In2GeSiO7 [Cm], -2% biaxial strain in the (001) plane by PBEsol → strain energy per atom 5.297 meV per atom, average in-plane stress (tensile positive) -3.186 GPa
Pb₃ZrTi₂O₉ [Cmm2], +4.5% shear strain between [010] and [100] by PBE → strain energy per atom 4.798 meV per atom, stress in shear 2.392 GPa